With EAM (force field), we obtain for WTaMo4 in Cmmm a compression modulus of 268 GPa.
With GGA-PBEsol, we obtain for Ti2Ta2N3 in I4/mmm a compression modulus of 293 GPa.
With HSE06, we obtain for Ti2Pb in P63/mmc a compression modulus of 119 GPa.
Calculations on AuSbO4 in C2/c with PET-OMAD-S (machine-learned potential) yield a compression modulus of 44 GPa.
With HSE06, we obtain for MgHfZn2 in Fm-3m a compression modulus of 86 GPa.
Calculations on Mg2BeBN3 in P63/mmc with SevenNet-0 (machine-learned potential) yield a compression modulus of 120 GPa.
Calculations on CdZn6O7 in R3m with PET-OMAD-S (machine-learned potential) yield a compression modulus of 135 GPa.
With PET-OMAD-S (machine-learned potential), we obtain for La2In2TeSe3 in Pm a compression modulus of 54 GPa.
With GGA-PBEsol, we obtain for Sc6Al2CO in Fm-3m a compression modulus of 108 GPa.
With PET-MAD-S 1.6 (machine-learned potential), we obtain for CaMg2P2O8 in P-3 a compression modulus of 87 GPa.
Calculations on MgCd2Zn2O5 in R3m with HISS yield a compression modulus of 129 GPa.
Calculations on Ca2Mg4Te3S3 in C2/m with PET-OMAD-S (machine-learned potential) yield a compression modulus of 41 GPa.
Calculations on GePtS2Se2 in Imm2 with PET-OMat-S (machine-learned potential) yield a compression modulus of 46 GPa.
With GGA-PBEsol, we obtain for LiLaSe2 in R-3m a compression modulus of 41 GPa.
Calculations on BaPt3Si2 in P6/mmm with GGA-PBEsol yield a compression modulus of 143 GPa.
Calculations on CdZn3S3Te in P3m1 with GGA-PBEsol yield a compression modulus of 62 GPa.
Calculations on CuPt4Al5 in P4/m with PET-MAD-S 1.6 (machine-learned potential) (remark: doubtful: it relaxed to a cell whose proportions differ from the given one's by over 8%) yield a compression modulus of 152 GPa.
With GGA-PBEsol, we obtain for Fr5CuO2S in P4/mmm a compression modulus of 22 GPa.
With PET-OMat-S (machine-learned potential), we obtain for InAlGaP2Sb in Cm a compression modulus of 56 GPa.
Calculations on Ba2InAlO5 in Imma with r²SCAN yield a compression modulus of 114 GPa.
Calculations on NaCdAs in P-6m2 with PET-MAD-S 1.6 (machine-learned potential) yield a compression modulus of 35 GPa.
Calculations on lead metatantalate (PbTa2O6) in C2/m with r²SCAN yield a compression modulus of 103 GPa.
Calculations on CsIrS2 in R-3m with GGA-PBEsol yield a compression modulus of 78 GPa.
Calculations on AgCuZn2 in P63/mmc with PET-MAD-S 1.6 (machine-learned potential) yield a compression modulus of 88 GPa.